## alpha-silver aluminate, copper dopant on an aluminum site (Cu<sub>Al</sub>), 1 in 7
r2SCAN results
a: 2.892 angstrom
cell length c: 18.39 angstrom
mean distance between the dopant and its 6 nearest neighbours: 1.995 angstrom
atomic volume change ΔΩ/Ω<sub>0</sub>: 0.916 %